Calculated properties

[r2SCAN] MgHf4Pd15 (P4/mmm): real part of the dielectric function at 633 nm = 27, absorptive part ε_2 of the complex permittivity for 633 nm light = 31
[r2SCAN] hexagonal Ga₅IrY₃ (P6̄2m, #189): real part of the dielectric function at 633 nm = 13, absorptive part ε_2 of the complex permittivity for 633 nm light = 19
[r2SCAN] hexagonal SnZnLa (P6̄m2, #187): real part of the dielectric function at 633 nm = 5.1, absorptive part ε_2 of the complex permittivity for 633 nm light = 12
[r2SCAN] orthorhombic PdMgYb (Pnma, #62): real part of the dielectric function at 633 nm = -11, absorptive part ε_2 of the complex permittivity for 633 nm light = 15